First-principles data

ZnSc2N (space group Cmcm, no. 63) (temperature: 300) was studied in self-consistent phonons (a learned potential corrected by r²SCAN, on DFT's structure as the potential relaxed it when warm), where its static ω_min in the supercell (SCPH, r2SCAN-corrected ML potential, T = 300 K) equals 25 cm^-1, its static-limit frequency of the lowest-lying mode that doubles the unit cell, from SCPH at 300 K with a machine-learned potential corrected to the r2SCAN level equals 50 cm^-1, its lowest static optical phonon frequency at Γ (SCPH, r²SCAN-corrected potential, 300 K) equals 89 cm^-1, its σ^A (300 K, SCPH, r²SCAN-corrected MLIP, incl. zero-point motion) equals 0.18, its mean atomic volume at 300 K by SCPH with an r²SCAN-corrected machine-learned force field equals 15.22 A^3/atom and its vibrational free energy F_vib at T = 300 K (SCPH, r²SCAN-corrected ML potential) equals 14.5 meV atom⁻¹.